Calculated properties

Formula	Space group	Theory	Atomic volume [A^3/atom]
rhombohedral ZrCaN2	R-3m, rhombohedral	r2SCAN+rVV10	13.2
Nd2ZnSb4	P-4m2	r2SCAN+rVV10	27.4